Simulation summary

## interstitial hydrogen close to the interface between pseudomorphic In$_{0.5}$Ga$_{0.5}$As and InP(001), 8.9 Å from interface 1 on the In$_{0.5}$Ga$_{0.5}$As side, binds 1 As when charged +1 and 1 Ga when charged -1
TASK results
remark: one site in one model; a metastable level in HSE06; the same calculation in HSE06 missed its lab check
(0/-1) charge transition level above the VBM of In$_{0.5}$Ga$_{0.5}$As: 0.31 eV

## As vacancy close to the interface between Al$_{2}$O$_{3}$ and the As-terminated In$_{0.5}$Ga$_{0.5}$As(001) surface, site 3.8 Å inside In$_{0.5}$Ga$_{0.5}$As from interface 1, where the upper (001) face of In$_{0.5}$Ga$_{0.5}$As, terminated by As, meets Al$_{2}$O$_{3}$, with 2 Ga and 2 In nearest neighbours
HSE06 results
remark: one site in one model; includes a wider rearrangement of the stack; not converged with the cell's size; this method missed its lab check
(+1/-1) charge transition level above the VBM of In$_{0.5}$Ga$_{0.5}$As: 0.48 eV
trap level (+1/-1) below E$_{C}$ of In$_{0.5}$Ga$_{0.5}$As: 0.04 eV
E(+1/-1) − E$_{V}$, with E$_{V}$ of amorphous Al$_{2}$O$_{3}$: 4.55 eV
separation between the amorphous Al$_{2}$O$_{3}$ conduction-band edge and the +1/-1 trap level, E$_{C}$ − E$_{t}$: 0.89 eV